{"compound": "V_O in low-density a-InGaZnO4 (5.53 g/cm³)", "system": "168-atom sample no. 3", "method": "HSE06", "remark": "a learned potential made the glass; not checked against measurements; the RPA puts such levels lower in energy", "(+2/0) charge transition level below the conduction band minimum, between the most stable site of each charge state [eV]": -0.06}